double perovskite Ba₂MnWO₆ by TASK (remark: not the ground state) => net magnetic moment μ 0.50 μB/atom